First-principles data

| Crystal | Case | Functional | In-N distance (bond to the leaving group) [Å] | Magnitude of the imaginary frequency [cm-1] |
|---|---|---|---|---|
| second activated complex formed as HCl splits the indium–nitrogen bond of InF2(H2O)-NHIn(OH)2(H2O) (a cluster mimicking InN) in aqueous solution | 3 further explicit waters, etchant at 1 mol/L, its parts already together, a path on which the metal first binds the new group; at this point: In-N breaks and H transfer | B3LYP-D4/C-PCM | 2.995 | 158 |